Simulation summary

| Formula | Symmetry | System | Theory | Result |
|---|---|---|---|---|
| NiCuCo4Ru6 | P3m1 | superlattice period 1 + 1 | GGA-PBEsol | heat of formation 0.12 eV/atom |
| Al2Ni | Fm-3m | - | r²SCAN | calculated band gap 0.00 eV |